Relaxed structures from a DFT study of Ta on Hf's site near the interface of monoclinic HfO2(001) on amorphous SiO2

They can include metastable forms and reference structures, such as a clean host or a free molecule. Learned potentials proposed many of the starting structures, and made any amorphous part.

A periodic cell (Hf49O178Si39Ta, net moment 1 μB), relaxed in r2SCAN:
267
Lattice="11.4649 0 0 0.1224 11.5557 0 0 0 26.6217" pbc="T T T"
O 10.502 1.839 0.11
O 0.535 4.088 0.051
O 2.872 8.65 0.093
O 7.909 8.799 0.1
O 3.455 11.332 0.089
O 1.155 6.778 0.188
O 6.196 4.181 0.307
O 2.789 2.31 0.525
O 9.663 5.311 0.517
O 0.577 9.352 0.525
O 7.455 0.237 0.643
Hf 5.677 11.395 0.716
O 5.236 7.032 0.93
Ta 3.312 6.748 1.033
Hf 9.968 9.019 0.987
Hf 0.793 2.24 1.228
Hf 7.801 4.48 1.252
Hf 9.131 0.78 1.405
Hf 4.769 3.212 1.409
Hf 0.145 5.584 1.572
Hf 6.758 7.925 1.643
Hf 2.417 10.111 1.552
O 1.203 0.324 1.778
O 8.33 2.673 1.815
O 3.68 4.905 1.808
O 5.867 9.716 1.892
O 10.646 7.364 1.998
O 5.495 1.448 2.381
O 7.757 6.161 2.45
O 10.142 10.686 2.402
O 0.939 3.792 2.543
O 3.285 8.352 2.573
O 10.833 1.758 2.745
O 1.768 6.304 2.749
O 8.601 8.669 2.712
O 6.328 4.012 2.833
O 3.883 10.971 2.766
O 10.347 5.123 3.222
O 8.166 0.559 3.297
O 3.57 2.854 3.25
O 1.265 9.752 3.281
O 5.941 7.594 3.538
Hf 0.223 0.011 3.66
Hf 7.161 2.287 3.701
Hf 2.651 4.61 3.703
Hf 9.495 6.984 3.699
Hf 4.862 9.345 3.746
Hf 3.992 1.048 4.038
Hf 1.786 7.949 4.135
Hf 8.676 10.293 4.093
Hf 10.875 3.362 4.158
Hf 6.332 5.688 4.177
O 1.952 0.791 4.409
O 8.873 3.047 4.507
O 4.341 5.391 4.493
O 6.663 10.053 4.457
O 11.24 7.559 4.552
O 5.881 1.313 5.048
O 10.561 10.55 5.046
O 1.326 3.633 5.104
O 8.236 5.93 5.112
O 3.664 8.247 5.162
O 11.162 1.47 5.34
O 4.383 10.725 5.346
O 6.616 3.778 5.395
O 2.068 6.079 5.395
O 8.961 8.388 5.368
O 3.61 2.039 5.917
O 1.376 8.973 5.923
O 8.294 11.291 5.936
O 10.512 4.387 5.963
O 5.971 6.575 6.072
Hf 1.604 1.738 6.289
Hf 10.861 8.621 6.339
Hf 6.293 10.963 6.301
Hf 8.493 4.057 6.352
Hf 3.938 6.357 6.38
Hf 9.916 0.416 6.71
Hf 5.331 2.75 6.725
Hf 3.124 9.655 6.746
Hf 0.788 5.065 6.787
Hf 7.713 7.346 6.789
O 2.149 11.444 7.04
O 8.98 2.237 7.131
O 4.371 4.53 7.142
O 6.721 9.118 7.096
O 11.327 6.857 7.23
O 10.894 10.275 7.644
O 6.225 1.049 7.666
O 1.665 3.354 7.714
O 8.589 5.654 7.772
O 4.018 7.956 7.771
O 4.792 10.522 7.935
O 0.113 1.292 7.952
O 7.029 3.628 8.002
O 2.454 5.922 8.037
O 9.362 8.195 8.03
O 8.843 0.085 8.526
O 2.02 9.3 8.509
O 4.294 2.434 8.553
O 11.168 4.71 8.625
O 6.685 7.038 8.694
Hf 7.924 1.874 8.909
Hf 5.679 8.807 8.946
Hf 1.1 11.114 8.879
Hf 3.331 4.21 8.979
Hf 10.242 6.517 9.069
Hf 4.716 0.597 9.291
Hf 0.172 2.895 9.375
Hf 7.113 5.207 9.441
Hf 9.393 9.832 9.357
Hf 2.506 7.558 9.457
O 2.718 0.252 9.671
O 7.403 9.544 9.722
O 9.649 2.442 9.873
O 5.104 4.895 9.863
O 0.539 7.107 9.918
O 11.272 10.127 10.206
O 6.604 0.84 10.258
O 2.035 3.174 10.307
O 8.977 5.383 10.408
O 4.442 7.733 10.397
O 0.47 0.992 10.546
O 7.344 3.294 10.543
O 5.146 10.232 10.516
O 2.837 5.602 10.638
O 9.698 7.923 10.727
O 4.329 1.612 11.082
O 2.122 8.846 11.109
O 8.979 10.957 11.139
O 11.264 3.869 11.266
Hf 2.323 1.208 11.534
O 6.724 6.113 11.527
Hf 9.226 3.628 11.599
Hf 4.718 5.921 11.634
Hf 7.07 10.462 11.604
Hf 0.124 8.258 11.709
Hf 6.142 2.195 11.801
Hf 10.761 11.539 11.832
Hf 3.865 9.469 11.905
Hf 1.565 4.591 12.037
Hf 8.421 7.029 12.378
O 7.534 8.758 12.368
O 3.037 11.145 12.363
O 5.014 3.851 12.493
O 1.471 6.883 12.57
O 11.012 9.839 12.713
O 9.649 1.658 12.802
O 7.22 0.668 12.885
O 2.546 2.888 12.852
O 4.015 7.72 13.014
O 0.707 0.666 13.144
O 7.617 3.075 13.058
O 9.365 4.939 13.1
O 5.471 10.504 13.091
O 10.492 7.077 13.172
O 3.295 5.399 13.275
Si 4.004 3.096 13.549
O 4.781 1.589 13.622
Si 2.72 6.89 13.594
Si 8.259 1.706 13.654
O 0.49 4.788 13.665
Si 10.601 5.592 13.942
Si 5.038 0.038 14.25
O 1.604 9.829 14.265
O 8.073 6.938 14.359
Si 0.843 11.3 14.463
O 3.892 3.53 15.057
O 2.292 7.406 15.073
O 3.94 11.006 15.094
O 10.796 11.05 15.05
O 8.21 1.677 15.279
O 6.146 0.242 15.397
O 10.417 5.412 15.544
Si 1.594 8.8 15.533
O 8.939 9.149 15.524
O 1.541 0.423 15.708
Si 8.219 7.693 15.758
O 11.502 8.649 15.923
Si 10.337 9.795 15.984
Si 6.895 1.388 16.238
Si 2.905 11.116 16.313
O 6.001 2.743 16.428
O 6.761 7.877 16.412
Si 4.609 3.59 16.488
O 2.416 9.6 16.695
O 4.789 5.165 16.788
O 9.035 6.944 16.975
Si 10.256 5.893 17.075
O 3.53 2.974 17.51
O 10.221 10.337 17.486
O 3.424 0.319 17.575
O 0.151 6.612 17.58
O 4.561 7.723 17.644
O 7.208 0.794 17.709
Si 6.07 8.336 17.781
Si 4.195 6.162 17.925
O 6.301 9.924 17.869
O 2.613 5.994 18.099
O 10.009 4.723 18.214
Si 3.077 1.696 18.369
O 1.498 1.71 18.679
Si 7.027 11.095 18.72
Si 1.209 6.391 18.772
Si 10.061 10.592 19.059
O 6.63 7.722 19.192
O 4.947 5.693 19.277
O 10.734 0.384 19.441
O 8.464 10.687 19.372
O 1.372 7.738 19.632
O 3.97 1.749 19.697
Si 10.707 4.406 19.676
O 0.652 5.206 19.721
Si 0.378 1.486 19.833
O 10.762 9.387 19.894
O 5.949 11.406 19.883
O 11.012 2.854 19.962
Si 6.12 6.462 20.069
O 7.365 5.482 20.322
O 1.82 10.163 20.447
Si 0.743 8.941 20.484
Si 4.817 0.811 20.694
O 9.787 4.879 20.924
O 1.178 1.039 21.194
O 5.829 1.749 21.52
Si 8.321 5.043 21.549
O 5.456 6.846 21.51
O 3.674 0.021 21.568
Si 2.189 11.276 21.584
O 5.181 4.22 22.014
O 0.559 8.505 22.039
O 7.728 3.634 22.151
Si 6.23 3.035 22.386
Si 5.031 5.727 22.602
O 8.308 6.227 22.682
O 1.693 10.65 23.018
O 3.564 5.9 23.204
Si 0.736 9.363 23.398
O 6.067 2.504 23.916
O 6.033 5.82 23.869
O 10.755 9.817 23.939
Si 7.408 6.626 23.987
O 7.089 8.182 24.243
O 10.127 0.703 24.34
O 11.24 2.987 24.415
O 1.73 4.676 24.385
O 8.264 10.418 24.507
O 3.546 1.463 24.602
Si 3.229 5.189 24.628
O 1.337 8.448 24.589
O 10.728 5.514 24.749
Si 9.794 10.768 24.806
Si 4.829 2.45 24.931
O 4.169 3.918 24.987
Si 0.337 4.36 25.063
Si 11.098 1.613 25.21
O 8.165 6.058 25.305
Si 7.255 9.417 25.299
O 1.137 1.078 25.669
O 5.928 10.206 25.73
O 3.428 6.203 25.829
Si 9.707 6.235 25.771
Si 2.771 1.11 25.986
O 10.16 7.746 25.997
Si 1.359 8.274 26.189
O 5.241 1.841 26.393
O 9.957 10.761 26.424

A periodic cell (Hf49O178Si39Ta, charge +1), relaxed in r2SCAN:
267
Lattice="11.4649 0 0 0.1224 11.5557 0 0 0 26.6217" pbc="T T T"
O 10.509 1.841 0.101
O 0.538 4.091 0.066
O 2.905 8.616 0.074
O 7.949 8.818 0.101
O 3.466 11.33 0.086
O 6.152 4.229 0.314
O 1.247 6.738 0.251
O 2.796 2.31 0.519
O 9.653 5.304 0.53
O 0.614 9.316 0.513
O 7.466 0.252 0.618
Hf 5.695 11.416 0.686
O 5.328 7.094 0.806
Ta 3.529 6.809 0.958
Hf 10.01 9.024 0.98
Hf 0.789 2.233 1.228
Hf 7.781 4.49 1.243
Hf 9.139 0.785 1.402
Hf 4.743 3.209 1.384
Hf 2.419 10.112 1.541
Hf 0.123 5.575 1.601
O 3.619 5.022 1.706
Hf 6.853 8.011 1.697
O 1.204 0.308 1.768
O 8.313 2.681 1.801
O 5.882 9.735 1.892
O 10.638 7.362 2.01
O 5.461 1.458 2.348
O 7.736 6.172 2.437
O 10.146 10.681 2.403
O 3.305 8.273 2.5
O 0.918 3.775 2.551
O 10.825 1.74 2.739
O 8.602 8.673 2.715
O 6.299 4.017 2.82
O 1.657 6.263 2.845
O 3.867 10.948 2.775
O 3.557 2.904 3.2
O 10.317 5.113 3.228
O 8.147 0.557 3.277
O 1.292 9.737 3.271
O 5.906 7.588 3.488
Hf 0.225 0.003 3.663
Hf 7.154 2.296 3.694
Hf 2.594 4.632 3.745
Hf 9.498 6.974 3.724
Hf 4.857 9.358 3.76
Hf 3.974 1.077 4.02
Hf 1.763 7.93 4.143
Hf 8.675 10.311 4.111
Hf 10.858 3.349 4.169
Hf 6.318 5.685 4.182
O 1.946 0.809 4.39
O 8.859 3.036 4.505
O 4.319 5.4 4.464
O 6.657 10.031 4.456
O 11.228 7.554 4.57
O 5.866 1.323 5.021
O 10.56 10.557 5.045
O 1.314 3.647 5.106
O 8.225 5.933 5.107
O 3.647 8.263 5.131
O 11.163 1.474 5.337
O 4.38 10.74 5.342
O 6.607 3.79 5.385
O 2.069 6.082 5.425
O 8.955 8.394 5.368
O 3.599 2.066 5.882
O 1.364 8.967 5.923
O 8.284 11.307 5.922
O 10.501 4.385 5.96
O 5.959 6.595 6.047
Hf 1.599 1.741 6.299
Hf 6.28 10.967 6.309
Hf 8.481 4.06 6.363
Hf 3.933 6.359 6.391
Hf 10.85 8.623 6.361
Hf 9.909 0.424 6.724
Hf 5.322 2.756 6.723
Hf 3.111 9.66 6.745
Hf 0.771 5.069 6.812
Hf 7.702 7.352 6.798
O 2.143 11.45 7.03
O 8.975 2.242 7.132
O 4.371 4.54 7.138
O 6.717 9.129 7.095
O 11.321 6.862 7.242
O 10.885 10.278 7.645
O 6.213 1.052 7.651
O 1.655 3.351 7.712
O 8.579 5.656 7.768
O 4.009 7.96 7.754
O 4.783 10.523 7.93
O 0.104 1.29 7.951
O 7.018 3.628 7.997
O 2.45 5.918 8.048
O 9.351 8.197 8.031
O 8.828 0.085 8.518
O 4.276 2.432 8.532
O 2.014 9.304 8.505
O 11.157 4.711 8.629
O 6.669 7.038 8.68
Hf 7.914 1.878 8.916
Hf 1.091 11.116 8.888
Hf 3.326 4.213 8.991
Hf 5.668 8.812 8.952
Hf 10.23 6.521 9.087
Hf 4.703 0.602 9.294
Hf 0.163 2.894 9.386
Hf 9.382 9.834 9.369
Hf 7.101 5.211 9.451
Hf 2.495 7.56 9.468
O 2.707 0.258 9.666
O 7.392 9.54 9.724
O 9.639 2.44 9.871
O 5.096 4.89 9.865
O 0.532 7.102 9.927
O 11.265 10.133 10.205
O 6.593 0.845 10.252
O 2.029 3.179 10.306
O 8.971 5.382 10.404
O 4.434 7.738 10.388
O 0.463 0.996 10.549
O 7.336 3.296 10.542
O 5.136 10.237 10.514
O 2.835 5.606 10.646
O 9.691 7.927 10.726
O 4.318 1.623 11.072
O 2.115 8.843 11.111
O 8.97 10.96 11.137
O 11.257 3.865 11.267
Hf 2.314 1.213 11.541
O 6.717 6.114 11.519
Hf 9.217 3.625 11.606
Hf 4.709 5.917 11.647
Hf 7.061 10.464 11.61
Hf 0.117 8.253 11.722
Hf 6.132 2.197 11.805
Hf 10.754 11.54 11.842
Hf 3.861 9.468 11.91
Hf 1.557 4.594 12.049
Hf 8.412 7.031 12.392
O 7.524 8.761 12.37
O 3.029 11.145 12.352
O 5.008 3.856 12.496
O 1.467 6.881 12.58
O 10.999 9.836 12.713
O 9.641 1.661 12.799
O 7.214 0.669 12.882
O 2.541 2.891 12.854
O 4.015 7.707 13.003
O 0.704 0.664 13.146
O 7.609 3.074 13.057
O 9.354 4.94 13.099
O 5.462 10.508 13.09
O 10.484 7.074 13.172
O 3.287 5.393 13.285
O 4.778 1.592 13.613
Si 3.998 3.1 13.557
Si 2.719 6.888 13.603
Si 8.252 1.706 13.658
O 0.476 4.784 13.667
Si 10.588 5.589 13.95
Si 5.035 0.043 14.253
O 1.603 9.832 14.266
O 8.073 6.937 14.364
Si 0.842 11.303 14.472
O 3.884 3.52 15.068
O 2.302 7.413 15.078
O 3.933 11.018 15.091
O 10.794 11.047 15.051
O 8.208 1.677 15.279
O 6.146 0.245 15.396
O 10.405 5.404 15.547
Si 1.598 8.805 15.539
O 8.946 9.143 15.529
O 1.538 0.428 15.715
Si 8.222 7.691 15.767
O 11.507 8.647 15.927
Si 10.342 9.792 15.99
Si 6.895 1.388 16.243
Si 2.906 11.125 16.319
O 6.001 2.742 16.431
O 6.76 7.879 16.407
Si 4.61 3.589 16.498
O 2.421 9.607 16.697
O 4.794 5.166 16.785
O 9.034 6.937 16.982
Si 10.254 5.883 17.083
O 3.535 2.98 17.529
O 10.231 10.334 17.492
O 3.431 0.327 17.578
O 0.155 6.597 17.578
O 4.566 7.724 17.65
O 7.211 0.792 17.711
Si 6.073 8.339 17.778
Si 4.203 6.161 17.925
O 6.301 9.927 17.868
O 2.623 5.99 18.101
O 10.012 4.713 18.223
Si 3.083 1.698 18.382
O 1.506 1.703 18.701
Si 7.032 11.091 18.722
Si 1.215 6.378 18.769
Si 10.065 10.583 19.065
O 6.65 7.722 19.181
O 4.964 5.691 19.275
O 8.468 10.68 19.373
O 10.742 0.372 19.455
O 1.37 7.723 19.636
O 3.978 1.743 19.71
Si 10.719 4.392 19.68
O 0.666 5.187 19.717
Si 0.383 1.473 19.85
O 10.761 9.375 19.902
O 5.958 11.4 19.889
O 11.016 2.842 19.981
Si 6.142 6.463 20.056
O 7.385 5.483 20.324
Si 0.742 8.924 20.486
O 1.823 10.142 20.459
Si 4.822 0.797 20.7
O 9.807 4.877 20.933
O 1.18 1.017 21.214
O 5.828 1.732 21.541
Si 8.338 5.035 21.547
O 5.482 6.852 21.501
O 3.681 0.004 21.575
Si 2.197 11.254 21.592
O 5.205 4.219 22.007
O 0.558 8.482 22.044
O 7.745 3.622 22.145
Si 6.247 3.029 22.375
Si 5.051 5.729 22.579
O 8.317 6.206 22.698
O 1.717 10.615 23.034
O 3.572 5.888 23.166
Si 0.756 9.329 23.402
O 6.08 2.524 23.92
O 6.022 5.836 23.873
Si 7.412 6.62 23.987
O 10.786 9.795 23.971
O 7.115 8.182 24.247
O 10.151 0.698 24.33
O 11.287 2.983 24.414
O 1.726 4.74 24.411
O 8.289 10.426 24.508
O 3.558 1.456 24.6
Si 3.244 5.196 24.592
O 1.347 8.388 24.59
O 10.712 5.493 24.76
Si 9.822 10.766 24.804
Si 4.833 2.456 24.915
O 4.15 3.915 24.988
Si 0.343 4.363 25.076
Si 11.115 1.61 25.202
O 8.154 6.063 25.326
Si 7.281 9.421 25.289
O 1.147 1.066 25.675
O 5.948 10.196 25.729
O 3.493 6.228 25.785
Si 9.7 6.222 25.78
Si 2.776 1.106 25.978
O 10.2 7.719 26.017
Si 1.379 8.215 26.187
O 5.248 1.86 26.388
O 9.986 10.764 26.427

A periodic cell (Hf49O178Si39Ta, net moment 1 μB), relaxed in r2SCAN:
267
Lattice="11.4649 0 0 0.1224 11.5557 0 0 0 26.6217" pbc="T T T"
O 10.49 1.874 0.126
O 0.548 4.096 0.119
O 2.883 8.58 0.123
O 7.988 8.899 0.125
O 3.392 11.271 0.062
O 6.131 3.816 0.25
O 1.191 6.801 0.23
O 2.782 2.284 0.523
O 9.634 5.356 0.532
O 6.589 6.387 0.542
O 0.596 9.375 0.503
O 7.417 0.182 0.701
Hf 5.654 11.282 0.659
Hf 9.989 9.064 0.985
Hf 7.569 4.698 1.148
Ta 3.07 6.632 1.133
Hf 0.777 2.215 1.254
Hf 9.065 0.871 1.429
Hf 4.707 3.09 1.383
Hf 11.509 5.552 1.632
Hf 2.409 10.085 1.559
Hf 6.92 7.863 1.685
O 1.209 0.307 1.803
O 8.276 2.74 1.821
O 3.714 4.941 1.835
O 5.72 9.519 1.757
O 10.652 7.38 2.04
O 5.452 1.421 2.379
O 10.114 10.71 2.414
O 0.917 3.764 2.578
O 3.203 8.262 2.571
O 7.861 6.114 2.724
O 8.605 8.657 2.712
O 10.82 1.743 2.763
O 6.236 4.068 2.788
O 1.709 6.259 2.8
O 3.888 10.915 2.764
O 8.145 0.588 3.32
O 3.507 2.818 3.253
O 10.398 5.135 3.31
O 1.246 9.728 3.285
O 5.777 7.451 3.37
Hf 7.168 2.354 3.638
Hf 4.851 9.273 3.696
Hf 0.338 11.548 3.67
Hf 2.634 4.57 3.759
Hf 9.495 6.973 3.764
Hf 3.998 1.016 4.041
Hf 8.675 10.311 4.084
Hf 10.87 3.33 4.191
Hf 6.344 5.652 4.22
Hf 1.761 7.936 4.178
O 1.95 0.751 4.43
O 6.651 9.982 4.395
O 8.869 3.059 4.524
O 4.326 5.326 4.537
O 11.255 7.534 4.613
O 5.881 1.312 5.028
O 1.326 3.612 5.137
O 10.553 10.536 5.055
O 8.253 5.923 5.238
O 3.655 8.229 5.155
O 4.388 10.694 5.329
O 11.16 1.452 5.353
O 6.616 3.777 5.384
O 2.061 6.061 5.424
O 8.958 8.386 5.377
O 3.609 2.025 5.915
O 1.373 8.98 5.943
O 8.28 11.267 5.92
O 10.517 4.345 6.011
O 5.956 6.625 6.048
Hf 1.607 1.711 6.302
Hf 6.281 10.945 6.274
Hf 8.495 4.047 6.379
Hf 3.937 6.333 6.39
Hf 10.856 8.607 6.365
Hf 9.905 0.395 6.718
Hf 5.336 2.724 6.715
Hf 3.134 9.64 6.747
Hf 0.785 5.047 6.82
Hf 7.716 7.33 6.824
O 8.976 2.208 7.137
O 6.722 9.116 7.096
O 2.163 11.43 7.059
O 4.393 4.518 7.161
O 11.328 6.843 7.261
O 6.221 1.021 7.652
O 1.667 3.331 7.733
O 10.89 10.262 7.658
O 8.592 5.628 7.835
O 4.015 7.943 7.773
O 4.789 10.507 7.929
O 0.111 1.268 7.958
O 7.027 3.606 8.005
O 9.36 8.179 8.04
O 2.461 5.899 8.053
O 8.831 0.061 8.523
O 4.294 2.409 8.545
O 2.02 9.281 8.515
O 11.177 4.696 8.66
O 6.668 7.015 8.695
Hf 7.923 1.854 8.912
Hf 5.675 8.795 8.944
Hf 1.103 11.093 8.887
Hf 3.339 4.187 8.988
Hf 10.242 6.5 9.094
Hf 4.715 0.579 9.289
Hf 0.176 2.87 9.387
Hf 9.391 9.815 9.367
Hf 7.116 5.188 9.463
Hf 2.506 7.542 9.463
O 2.72 0.229 9.682
O 7.402 9.517 9.727
O 9.647 2.421 9.878
O 5.107 4.869 9.875
O 0.544 7.09 9.936
O 11.272 10.109 10.214
O 6.601 0.821 10.255
O 2.04 3.152 10.319
O 4.439 7.716 10.4
O 7.348 3.275 10.548
O 8.978 5.377 10.453
O 5.146 10.214 10.515
O 0.472 0.972 10.553
O 2.839 5.581 10.646
O 9.7 7.913 10.726
O 4.33 1.596 11.082
O 2.122 8.835 11.115
O 8.975 10.945 11.138
O 11.267 3.834 11.282
Hf 2.325 1.188 11.541
O 6.719 6.095 11.527
Hf 9.23 3.604 11.614
Hf 4.714 5.901 11.641
Hf 7.069 10.438 11.606
Hf 0.127 8.245 11.715
Hf 6.142 2.175 11.801
Hf 10.757 11.522 11.837
Hf 3.866 9.45 11.909
Hf 1.57 4.567 12.042
Hf 8.424 7.002 12.372
O 7.543 8.736 12.366
O 3.044 11.128 12.374
O 5.015 3.828 12.495
O 1.472 6.871 12.576
O 11.001 9.823 12.72
O 9.646 1.636 12.812
O 7.217 0.647 12.886
O 2.547 2.866 12.862
O 4.017 7.701 13.017
O 0.704 0.642 13.146
O 7.613 3.053 13.064
O 9.373 4.904 13.123
O 5.475 10.478 13.092
O 10.49 7.053 13.16
O 3.297 5.38 13.277
O 4.778 1.562 13.624
Si 4.008 3.071 13.552
Si 2.723 6.871 13.598
Si 8.253 1.683 13.661
O 0.5 4.771 13.67
Si 10.611 5.576 13.942
Si 5.035 0.01 14.251
O 8.058 6.907 14.348
O 1.6 9.801 14.261
Si 0.837 11.271 14.462
O 3.907 3.517 15.056
O 2.296 7.381 15.078
O 3.939 10.964 15.089
O 10.791 11.02 15.055
O 8.202 1.653 15.284
O 6.138 0.219 15.402
O 10.445 5.429 15.545
Si 1.587 8.771 15.53
O 8.93 9.11 15.521
O 1.541 0.397 15.701
Si 8.191 7.662 15.748
O 11.493 8.611 15.904
Si 10.329 9.756 15.977
Si 6.89 1.361 16.246
Si 2.902 11.085 16.306
O 5.996 2.715 16.449
O 6.728 7.859 16.389
Si 4.606 3.567 16.496
O 2.4 9.576 16.695
O 4.781 5.141 16.807
O 8.98 6.894 16.97
Si 10.231 5.882 17.075
O 3.508 2.949 17.496
O 10.218 10.29 17.483
O 3.429 0.29 17.561
O 0.076 6.649 17.634
O 4.529 7.703 17.624
O 7.213 0.753 17.708
Si 6.043 8.3 17.768
Si 4.141 6.148 17.911
O 6.292 9.885 17.877
O 2.553 5.989 18.032
O 10.01 4.668 18.169
Si 3.067 1.665 18.351
O 1.488 1.664 18.657
Si 7.027 11.055 18.719
Si 1.178 6.376 18.774
Si 10.06 10.546 19.054
O 6.591 7.66 19.172
O 4.833 5.692 19.298
O 10.731 0.34 19.437
O 8.463 10.639 19.369
Si 10.694 4.359 19.636
O 3.962 1.722 19.676
O 0.638 5.164 19.7
O 1.387 7.694 19.67
Si 0.373 1.446 19.817
O 11.004 2.813 19.938
O 10.771 9.345 19.886
O 5.952 11.381 19.88
Si 6.06 6.411 20.055
O 7.279 5.382 20.255
O 1.828 10.137 20.446
Si 0.75 8.915 20.491
Si 4.82 0.798 20.674
O 9.74 4.834 20.852
O 1.181 1.014 21.177
O 5.829 1.76 21.472
Si 8.277 5.017 21.475
O 5.445 6.809 21.514
O 3.684 0.009 21.556
Si 2.202 11.26 21.572
O 5.148 4.197 22.083
O 0.552 8.504 22.051
O 7.706 3.634 22.158
Si 6.218 3.01 22.392
O 8.284 6.269 22.523
Si 5.059 5.72 22.649
O 1.721 10.642 23.014
O 3.636 5.941 23.341
Si 0.75 9.371 23.398
O 6.065 2.392 23.894
O 6.111 5.817 23.866
Si 7.497 6.617 23.913
O 10.791 9.854 23.96
O 7.22 8.164 24.248
O 10.132 0.75 24.337
O 11.294 3.024 24.45
O 1.846 4.668 24.52
O 8.295 10.451 24.499
O 3.475 1.451 24.559
O 1.361 8.443 24.58
Si 3.351 5.159 24.737
O 10.897 5.582 24.811
Si 9.82 10.81 24.813
Si 4.825 2.35 24.91
O 4.249 3.85 24.996
Si 0.421 4.369 25.128
O 8.347 5.951 25.099
Si 11.095 1.646 25.231
Si 7.327 9.41 25.294
O 1.114 1.074 25.704
O 5.953 10.153 25.666
Si 9.772 6.244 25.762
Si 2.759 1.08 25.974
O 3.6 6.098 26.011
O 10.2 7.761 26.018
Si 1.372 8.296 26.175
O 5.138 1.634 26.347
O 9.988 10.806 26.427
